Task: estimate the B2GP-PLYP-D3(BJ)//ωB97X-D3(BJ) result for the unimolecular gas-phase decomposition of BCl₂(OH) to BCl₂ + OH (remark: not checked against measurements).
Answer: bond strength (BDE, 0 K) 6.24 eV

Task: estimate the r²SCAN ΔSCF on r²SCAN+rVV10 geometries result for a surface Al atom (bonded to 4 O; 3.0 Å below the adsorbate-free surface's top heavy atom) beside reacted W(NtBu)2(NMe2)2 (turned into C12H31N4W (with H from the slab, on O)) on amorphous Al₂O₃ surface at a coverage of 7.2 OH per nm² (coverage 0.45 per nm²) (remark: its lab check passed, but had no case like this; one small patch, and a learned potential made the glass; the surface is metastable, as it has a lower form; its calibration, in a metal, may not carry over; other products may be lower).
Answer: Al 2p3/2 XPS peak position on a binding-energy scale zeroed at the adsorbate-free surface's vacuum level and calibrated with one measured line 79.34 eV

Task: estimate the transition-state theory on r²SCAN+rVV10 result for (dimethylamino)trimethylsilane adsorbed on Ru(0001) at full monolayer H* coverage on fcc sites (1.01 nm² cell) (remark: not checked against measurements; another reaction may be faster).
Answer: Arrhenius E_des for intact molecular desorption at 250 °C 0.61 eV, log10(A_des / s⁻¹) for molecular desorption at 250 °C 16.9, lg(k_des/s⁻¹), molecular desorption, T = 150 °C 9.6, lg(k_des/s⁻¹), molecular desorption, T = 250 °C 11.0, lg(k_des/s⁻¹), molecular desorption, T = 350 °C 11.9 and lg(k_des/s⁻¹), molecular desorption, T = 450 °C 12.6

Task: estimate the r2SCAN result for an O atom (bonded to 2 Ga and 1 Zn; 2.88 Å from the defect) at interstitial H (charge -1; as a hydroxyl; nearest metals Ga at 2.6 Å, Zn at 2.6 Å, Ga at 2.7 Å, Zn at 2.7 Å and In at 3.0 Å) in amorphous phase of InGaZnO₄ (270 K/ps quench) (remark: such values missed their lab check; a learned potential made the glass; it may ionize in a larger cell; metals trap two of the electrons, and in HSE06 such forms are almost never as stable as charge +1; includes a lasting rearrangement of the glass).
Answer: ¹⁷O quadrupolar coupling constant C_Q 5.71 MHz and η (EFG) 0.37

Task: estimate the RPBE//rev-vdW-DF2 result for SiH2Br adsorbed on Mo(110) (remark: the same calculation in rev-vdW-DF2 missed its lab check; some starts fell apart, so it may be short-lived).
Answer: formation energy relative to SiH₄(g), HBr(g) and H₂(g) -2.34 eV

Task: estimate the HSE06 on r²SCAN geometries result for an O atom (bonded to 1 In, 1 Ga and 1 Zn; to 1 In, 1 Ga and 2 Zn without the defect; 3.99 Å from the defect) at interstitial H (charge +1; as a hydroxyl; nearest metals In at 2.4 Å, In at 2.6 Å, Ga at 2.7 Å, In at 3.1 Å and In at 3.3 Å) in amorphous In-Ga-Zn-O (In:Ga:Zn = 2:2:1) (remark: such values missed their lab check; a learned potential made the glass; includes a lasting rearrangement of the glass).
Answer: ¹⁷O quadrupolar coupling constant C_Q 3.55 MHz

Q: What does r2SCAN give for interstitial F in PtAl2 (space group Fm-3m) (most stable site, F next to 2 Al and 1 Pt, F taken from HF with release of H2) (remark: not checked against measurements; a lower, broken-up form of the interstitial isn't counted)?
A: The E_sol (no ZPE) is 1.01 eV and the solution energy E_sol including zero-point energy is 0.95 eV.

Task: estimate the r²SCAN-D4/SMD//B3LYP-D4 result for the aqueous cleavage of the Ge-H bond of Ge(SiH3)(OH)2-H (a cluster model of SiGe) by F⁻ (3 further explicit waters, etchant at 1 mol/L, associative path) (remark: this method missed its lab check; no saddle was found, so a constrained structure stands in for it; in ωB97M-V/SMD it lies below a neighboring minimum, so is no barrier from that side).
Answer: Gibbs energy at 25 °C of the second transition state, where the germanium–hydrogen bond breaks, referenced to infinitely separated reactants 110.6 kJ/mol

Q: What does LAK on r²SCAN geometries give for an O atom (bonded to 3 In and 1 Zn; 3.22 Å from the defect) at an O vacancy (charge 0; the missing O was bonded to 1 In and 2 Ga; nearest metals Ga at 1.6 Å, Ga at 1.6 Å, In at 2.1 Å, Zn at 3.2 Å and In at 3.2 Å) in amorphous In-Ga-Zn-O (In:Ga:Zn = 2:1:1) (remark: such values missed their lab check; a learned potential made the glass)?
A: The ¹⁷O quadrupolar coupling constant C_Q is 2.46 MHz.

Task: estimate the r2SCAN result for (Mg, Si)-codoped w-GaN with Mg on 16.7% and Si on 16.7% of cation sites (stress-free, one quasi-random Ga32Mg8Si8N48 cell) (remark: the same calculation in r2SCAN+rVV10 missed its lab check).
Answer: high-frequency dielectric constant perpendicular to the c axis 5.01 and optical dielectric constant along the c-axis 5.18

Task: estimate the r2SCAN result for the oxygen vacancy complexed with hydrogen in the vicinity of the interface of amorphous Al₂O₃ with bixbyite-type In₂O₃(001) (4.7 Å into the bixbyite In2O3 from interface 1) (remark: one site in one model; not checked against measurements).
Answer: binding energy (positive if bound) relative to interstitial H 7.3 Å into the bixbyite In2O3 (Fermi level at the CBM of bixbyite In2O3) 0.24 eV

Task: estimate the PBEsol ΔSCF on r²SCAN geometries result for an N atom (bonded to 5 Ti at 2.04 to 2.18 Å and 1 Hf at 2.68 Å; in the electrode's outer plane) in a stack of HfO₂ (monoclinic, (010) orientation) between TiN(001) electrode layers (remark: atoms' shifts narrowly missed their lab check; one small model of the interface; the stack has a lower, rebuilt form).
Answer: N 1s core-electron binding energy (CEBE) from the Fermi level, with one-line calibration to experiment 397.15 eV, N 1s core-level shift (CLS) with respect to the mean line inside the electrode -0.11 eV, N 1s XPS shift (initial-state part, referenced to the average peak position inside the electrode) -0.13 eV and final-state (screening) contribution to the N 1s binding-energy shift, referenced to the electrode-interior average 0.02 eV

Task: estimate the r²SCAN-D4//ωB97X-D3(BJ) result for the reaction TeHCl(g) → TeCl(g) + H(g) (remark: not checked against measurements).
Answer: bond strength (BDE, 0 K) 2.52 eV

Task: estimate the r²SCAN+rVV10 result for the polar Pca2₁ phase of HfO₂ with 6.25 cat.% Er and compensating vacancies on 1.56% of O sites ((111) film at -2% biaxial strain, one quasi-random Hf30Er2O63 cell).
Answer: average Bader charge per Er atom 2.19 e, average Bader charge per Hf atom 2.72 e and average Bader charge per O atom -1.37 e

Task: estimate the HSE06-D3(BJ)//r²SCAN+rVV10 with a ωB97M-V cluster correction result for the etch step H(g) → H (on the site's own Si), with the surface's Ge-Si parted (the first reaction of H• near the Si-Ge dimer bond of (*Ge)2(*GeF)SiF) on Si₀.₅Ge₀.₅(100)-(2×1) surface, each dimer atom capped by one F (at a site where one Si atom starts bonded to F at 1.59, Ge at 2.38, Ge at 2.39, Ge at 2.46 Å, 1.22 nm² cell) (remark: not checked against measurements; its electronic state is in doubt; one random arrangement of the alloy).
Answer: reaction energy from the separated reactants to the product -1.33 eV

Task: estimate the ωB97X-D3(BJ) result for gaseous TiCl4(SMe2)⁺ (doublet, in loosely held pieces, cation of: tetrachloro(dimethyl sulfide)titanium).
Answer: zero-point energy 2.246 eV

Q: What does r²SCAN+rVV10 give for the etch step (*O)2(*SiH)SiH + H(g) → (*O)(*SiH)SiH• + *OH (H• breaking the Si-O back bond, from the O side; O inserted in two of its back bonds) on Si(100)-(2×1), with one H on each dimer atom (1.18 nm² cell)?
A: The new O-H bond length in the product is 0.97 angstrom.

Q: What does ωB97M-V//ωB97X-D3(BJ) give for the dissociation of gaseous FCN⁺ into CF and N⁺ (parent molecule: cyanogen fluoride) (remark: not checked against measurements)?
A: The dissociation energy (T = 0 K) is 8.70 eV.

Q: What does ωB97M-V/SMD//B3LYP-D4 give for the first intermediate in the aqueous cleavage of the Zr-O bond of Zr(OH)2F-OZr(OH)3 (a cluster model of ZrO2) by HF2⁻ (3 further explicit waters, etchant at 1 mol/L, a path on which the metal first binds the new group; at this point: with the bond whole and a new group other than water on the metal)?
A: The WBI of the Zr–O bond to the leaving group is 0.47, the IAO atomic charge at the Zr centre is 1.81 e and the IAO atomic charge on the departing O atom is -0.83 e.

Q: What does HSE06 give for an oxygen interstitial defect (Oᵢ) in 4H-SiC?
A: The O–C nearest-neighbour bond length for charge 0 is 1.41 angstrom and the O–Si nearest-neighbour bond length for charge -2 is 1.77 angstrom.

Task: estimate the CCSD(T)//ωB97X-D3(BJ) result for gaseous GeBrI (name: bromoiodogermylene) (remark: not checked against measurements; probably a little low, as the bonds to iodine come out too short).
Answer: EA_v 1.51 eV and anion vertical detachment energy 1.89 eV

Q: What does a collision-limit estimate on ωB97M-V//PBE0-D3(BJ) give for the gas-phase reaction AsCl2(hmds) → AsCl2 + hmds (hmds: bis(trimethylsilyl)amido) (remark: not checked against measurements)?
A: The upper bound on log10(k∞/s⁻¹) at 200 °C is -13.1, the upper bound on log10(k∞/s⁻¹) at 300 °C is -7.2 and the upper bound on log10(k∞/s⁻¹) at 400 °C is -3.1.

Q: What does HSE06 + Boltzmann transport with a constant relaxation time give for dhcp La (space group P63/mmc) (r2SCAN structure) (remark: the same calculation in r2SCAN missed its lab check on Hall coefficients for a constant mean free path; the structure isn't fully relaxed; the lattice has imaginary phonons at 295 K in one or more functionals)?
A: The ordinary RH (B ∥ a, B → 0, 295 K) is 0.211 ×10⁻¹⁰ m³/C, the ordinary Hall resistivity per unit field ρH/B at 295 K for weak B along c (negative for electron-like conduction) is -1.66 ×10⁻¹⁰ m³/C and the 295 K ordinary Hall coeff. (low field, avg. over directions, − for electrons, + for holes) is -0.413 ×10⁻¹⁰ m³/C.

Task: estimate the PBE0-D3(BJ) result for gaseous P(SH)3.
Answer: molecular dipole 1.60 D, energy of the highest occupied molecular orbital -6.78 eV, calculated H-L gap 5.93 eV, ZPVE 78.7 kJ/mol, absolute entropy at 298 K (standard state) 350 J/(mol K) and harmonic frequency of the strongest IR band 492 1/cm

Q: What does B2GP-PLYP-D3(BJ)//ωB97X-D3(BJ) give for the gas-phase dissociation Nb(NtBu) → Nb + NtBu (remark: not checked against measurements)?
A: The bond strength (BDE, 0 K) is 5.59 eV.

Task: estimate the r²SCAN + spin-orbit coupling + Boltzmann transport with a constant mean free path result for PdAl (space group P213) (r2SCAN structure) (remark: the same calculation in r2SCAN missed its lab check).
Answer: ordinary Hall coefficient for ωcτ ≪ 1 at 295 K (RH < 0 for electrons) 7.18 ×10⁻¹⁰ m³/C

Task: estimate the r²SCAN-D4//ωB97X-D3(BJ) result for gaseous SeH(NEtMe) (name: (ethylmethylamido)hydridoselenium) (remark: not checked against measurements).
Answer: ionization energy without geometry relaxation 8.57 eV, adiabatic electron affinity (optimised anion fragmented but still loosely held together) 0.77 eV and vertical detachment energy (VDE) of the anion as a loosely bound fragment complex 2.56 eV

Task: estimate the r²SCAN+rVV10 result for Ba-doped monoclinic Hf₀.₂₅Zr₀.₇₅O₂ (P21/c) with Ba on 6.25% of cation sites and charge-compensating vacancies on 3.12% of O sites (stress-free, one quasi-random Zr23Hf7Ba2O62 cell) (remark: not checked against measurements).
Answer: ⟨ε∞⟩ 4.79

Task: estimate the HSE06 result for iron substituting for gallium (Fe_Ga) in wurtzite GaN (charge -1, spin 2, about Cs symmetry, nucleus: Ga with 4 N at 1.90 to 1.96 Å, 3.18 Å from the atom with the most spin, mean of 2 alike) (remark: the isotropic part lacks core polarization).
Answer: smallest-magnitude principal value of the ⁶⁹Ga hyperfine tensor 3.00 MHz, ⁶⁹Ga A-tensor eigenvalue of intermediate magnitude 3.79 MHz and gallium-69 hyperfine parameter along the principal axis of strongest coupling 4.86 MHz

Task: estimate the HSE06 result for carbon substituting for oxygen (C_O) in baddeleyite-type HfO₂ (charge -1, spin 1/2, on the O site with 4 Hf at a mean 2.20 Å, about C1 symmetry, nucleus: O with 4 Hf at 2.13 to 2.27 Å, 2.66 Å from the atom with the most spin) (remark: this charge is never the stable one).
Answer: Np↑ − Np↓ in the atom's PAW sphere 0.019 electrons

Q: What does LDA give for Pca2₁ ZrO₂ with Mg on 3.12% and Mo on 3.12% of the cation sites (stress-free, one quasi-random Zr30MgMoO64 cell) (remark: not checked against measurements)?
A: The ⟨ε∞⟩ is 5.61.

Q: What does r²SCAN+rVV10 give for the reaction N-H* + SiMe3(OMe) → N-SiMe3* + MeOH (SiMe3(OMe) = methoxytrimethylsilane) on NH₂/NH-terminated amorphous Si₃N₄ (4.3 NH₂/nm², 4.3 NH/nm²) (1.16 nm² cell) (remark: one patch of a glass that a learned potential made; the slab has a lower form)?
A: The H–O separation at the saddle point for the bond that forms is 1.62 angstrom, the Si–N separation at the saddle point for the bond that forms is 1.86 angstrom, the N–H separation at the saddle point for the bond that breaks is 1.05 angstrom, the Si–O separation at the saddle point for the bond that breaks is 2.38 angstrom, the lower bound on the magnitude of the imaginary vibrational frequency at the transition state is 122 1/cm and the zero-point correction to the TS energy referenced to the separated reactants is 0.05 eV.